LDA (VWN) gives TiVI6 (P-31m) (+1% uniaxial strain along [0001]) a density of states within about 0.2 eV of the Fermi energy of 0.739 states/eV per atom, a spin polarisation near the Fermi level of 65.94 % and a largest on-site spin moment of 2.079 Bohr magnetons.

optB88-vdW predicts that InSbS<sub>4</sub> (#65) (remark: doubtful) has a density of states within about 0.2 eV of the Fermi energy of 0.216 states/eV per atom.